Simulation summary

vdW-DF3-opt1 run on Ta2SiC (P6_3/mmc, No. 194) finished: density of states within about 0.2 eV of the Fermi level = 0.330 states/eV per atom
DFT (PBEsol) run on VNiSi (Pnma, No. 62), -3% biaxial strain in the (010) plane finished: volume = 11.6 Å³/atom